We ran scalar-relativistic LDA on the Y + Hf system (two neutral atoms in free space) (lowest-energy state found, with respect to the isolated atoms) (remark: not checked against measurements; lacks spin-orbit coupling, which matters here) and found that its energy relative to the separated atoms at R = 1.8 Å is 3.216 eV, its energy relative to the separated atoms at R = 2 Å is -0.723 eV, its energy relative to the separated atoms at R = 2.2 Å is -2.221 eV and its energy relative to the separated atoms at R = 2.4 Å is -2.540 eV.

When an O atom (neighbours Ga at 1.81 Å (which has 4 O), Zn at 1.99 Å (3 O), In at 2.11 Å (5 O); 3.18 Å from the defect) at an O vacancy holding one H (charge 0; as H on metal; the missing O was bonded to 1 Ga and 2 Zn; nearest metals Ga at 1.7 Å, Zn at 1.8 Å, Zn at 1.8 Å, In at 3.1 Å and Zn at 3.5 Å) in amorphous InGaZnO4 of low density (5.24 g/cm³) is calculated with LAK on r2SCAN geometries (remark: not checked against measurements; a learned potential made the glass; it may ionize in a larger cell; this form is never the stable one in HSE06), the ¹⁷O isotropic hyperfine coupling constant is -63.2 MHz, the principal value of A(¹⁷O) with the smallest magnitude is -54.9 MHz, the intermediate-magnitude principal value of the ¹⁷O hyperfine tensor is -55.4 MHz and the largest-magnitude ¹⁷O A-tensor principal component is -79.4 MHz.

We ran r2SCAN+rVV10 on t-Hf0.5Zr0.5O2 (space group P42/nmc) with 6.25% Sn on cation sites and 1.56% uncompensated V_O per O site (unstressed, disorder represented by a single Hf15Zr15Sn2O63 quasirandom cell) and found that its ECN of Sn is 4.8, its mean bond length at Sn sites is 2.115 Å, its ECN of Hf is 6.4, its mean bond length at Hf sites is 2.128 Å, its ECN of Zr is 6.5 and its mean bond length at Zr sites is 2.146 Å.

We ran r2SCAN+rVV10 on the La2O3 (0001) facet (hexagonal phase, hydroxylated with OH, rearranged) after an areal HCl uptake of 0.8 nm⁻² (simulation cell with a 1.20 nm² cross-section parallel to the surface) and found that its mean Bader charge of added Cl bonded to 1 La is -0.79 e and its mean Cl-La bond length for added Cl bonded to 1 La is 2.979 Å.